Computed values

Within AM05, Cd5 Hg1 S1 Se5 (space group P3m1, #156) (remark: doubtful: it includes the strain energy of another functional's geometry) is found to have a formation enthalpy of -0.50 eV/atom.
Within WC, TiAlTa2O8 (space group P2) (remark: doubtful: it includes the strain energy of another functional's geometry) is found to have a formation enthalpy of -2.93 eV/atom.
Within optPBE-vdW, Ni1 Pt3 Zn1 (space group Cmcm, #63) (in the ferromagnetic phase) (remark: doubtful: it includes the strain energy of another functional's geometry) is found to have a formation enthalpy of -0.25 eV/atom.
Within LDA, ordered ZrS0.2Se1.8 (space group P3m1, #156) (remark: doubtful: it includes the strain energy of another functional's geometry) is found to have a formation enthalpy of -1.37 eV/atom.
Ni5 Ru4 (space group I4/mmm, #139) was studied in LDA (remark: doubtful: it includes the strain energy of another functional's geometry), where its formation enthalpy equals 0.13 eV/atom.
Hg6 S4 Se1 Te1 (space group P3m1, #156) was studied in r2SCAN+rVV10 (remark: doubtful: it includes the strain energy of another functional's geometry), where its formation enthalpy equals -0.19 eV/atom.
Within PBEsol, ScPd6Te (space group P4/mmm) is found to have a formation enthalpy of -0.55 eV/atom.
Within MACE-MPA-0 (machine-learned potential), ordered SrS0.8Se0.2 (space group C2/m, #12) is found to have a formation enthalpy of -2.13 eV/atom.